Calculated properties

crystal & symmetry & system & theory & remark & ΔE$_{sub}$ [eV] \\
\hline
9R-BaRuO3 & R-3m & Zn substituting for Ru (site 2 of 2), 1 in 6 & r2SCAN+SOC & doubtful: it includes the strain energy of another functional's geometry & 0.00 \\
Cr$_{23}$C$_6$ & Fm$\bar{3}$m & Li dopant on a Cr site (12-fold site), 1 out of 23 & r2SCAN+rVV10 & - & -0.31 \\
ScY$_{12}$La$_3$ & P4/mmm & Ba dopant on a La site (site 2 of 2), 1 out of 6 & PET-OMat-S (machine-learned potential) & - & 0.82 \\
InAl2BP4 & Amm2 & Be substituting for B, 1 in 4 & WC & doubtful: it includes the strain energy of another functional's geometry & -1.24 \\
Zn$_2$Hg$_2$Cd$_3$S$_7$ & Cm & Ga dopant on a Hg site (site 1 of 2), 1 out of 6 & r²SCAN & - & -0.81 \\
Au$_3$Ca$_4$Sb & I4/mmm & Pt dopant on an Au site (14-fold site), 1 out of 12 & BEEF-vdW & doubtful: it includes the strain energy of another functional's geometry & 0.04 \\
Hf2NbS3Te3 & P3m1 & Sb substituting for Te (site 2 of 3), 1 in 12 & r2SCAN+rVV10 & doubtful & 1.31 \\
ScYSb$_2$ & R$\bar{3}$m & Ge dopant on a Sb site, 1 out of 14 & HSE & doubtful: it includes the strain energy of another functional's geometry & 1.16 \\
CdCu$_2$GeS$_3$Te & Cm & Cl dopant on a S site (site 1 of 2), 1 out of 12 & GGA-PBEsol & - & 0.30 \\
C40 chromium disilicide & - & vanadium dopant on a Si site, 1 out of 18 & GGA-PBEsol & - & 1.40 \\
D019 WIr3 & P63/mmc & Zn substituting for Ir, 1 in 18 & PET-OMat-S (machine-learned potential) & - & 0.98 \\
NbRu2Al & Fm-3m & Ge substituting for Al, 1 in 8 & optB88-vdW & doubtful: it includes the strain energy of another functional's geometry & 1.21 \\
Ir$_4$La$_2$GeAs$_3$ & P$\bar{4}$m2 & Sn dopant on a Ge site, 1 out of 4 & PET-OMat-S (machine-learned potential) & - & 0.93 \\
alpha-Ta2C & P-3m1 & Zr substituting for Ta, 1 in 18 & r2SCAN+SOC & - & 0.23 \\
Cd2HgZnTe4 & Amm2 & V substituting for Zn, 1 in 4 & r²SCAN & - & 0.68 \\
Cr2AlC MAX phase & P63/mmc & Ir substituting for Al, 1 in 8 & optB88-vdW & doubtful: it includes the strain energy of another functional's geometry & 0.16 \\
Hf4ZnGaN2 & P-6m2 & Hg substituting for Zn, 1 in 4 & r²SCAN & - & -0.06 \\
Ca3TeO6 & P21/c & As substituting for O (site 2 of 3), 1 in 24 & HSE & - & 6.97 \\
TiIrSi & Pnma & W substituting for Ti, 1 in 8 & HSE & doubtful: the cells may differ in a second way, such as a distortion that only some of them made, so their differences needn't come from the stated change & 1.47 \\
Cr5Al8 & R3m & Ga substituting for Al (next to 9 Al and 3 Cr), 1 in 16 & PET-OMat-S (machine-learned potential) & - & 0.22 \\
AgAlSe2 & P-4m2 & Pb substituting for Ag, 1 in 8 & r2SCAN+rVV10 & - & 1.58 \\
CrMn2AuN & P2 & As substituting for Au, 1 in 6 & MACE-MPA-0 (machine-learned potential) & doubtful & 0.24 \\
Cr$_3$Hf$_2$Si & P6$_3$/mmc & La dopant on a Hf site, 1 out of 12 & HSE & doubtful: it includes the strain energy of another functional's geometry & 2.92 \\
CsLiHgTe2 & I-4m2 & Na substituting for Li, 1 in 5 & r²SCAN & - & 0.21 \\
SnCdCu$_2$Te$_4$ & I$\bar{4}$2m & Mn dopant on a Cd site, 1 out of 4 & HSE & doubtful: it includes the strain energy of another functional's geometry & -0.24 \\
Zr2AuAg & I4/mmm & In substituting for Au, 1 in 8 & HSE & - & 0.12 \\
Hf$_5$Ge$_3$ & P6$_3$/mcm & Ru dopant on a Hf site (15-fold site), 1 out of 20 & SevenNet-0 (machine-learned potential) & - & 1.26 \\
WGeSi & Fmm2 & As dopant on a Si site (site 2 of 3), 1 out of 12 & SevenNet-l3i5 (machine-learned potential) & - & 1.13 \\
HfSe & I4$_1$md & P dopant on a Se site, 1 out of 18 & GGA-PBEsol & - & -0.24 \\
In$_2$Au$_2$Co & P3m1 & Li dopant on an Au site (11-fold site), 1 out of 12 & GGA-PBEsol & - & -0.27 \\
TiZrSi & P31m & Ga dopant on a Si site (next to 6 Ti and 3 Zr), 1 out of 9 & PET-OMat-S (machine-learned potential) & - & 1.20 \\
CaRh3GaGe & P-6m2 & Cu substituting for Ga, 1 in 6 & r2SCAN+rVV10 & - & 1.84 \\